When MnPtPdSn (F-43m, cubic) (at 4 GPa) is calculated with PBEsol, the density of states within about 0.2 eV of the Fermi energy is 0.472 states/eV per atom, the Fermi velocity averaged over the Fermi surface is 6.308 10⁵ m/s, the spin polarization near E_F is -20.30 % and the maximum site-projected spin moment is 3.670 μ_B.

When Nb2VN3 (R32) (+2.4% uniaxial strain along [1-100]) is calculated with optB88-vdW, the density of states within about 0.2 eV of the Fermi energy is 0.144 states/eV per atom.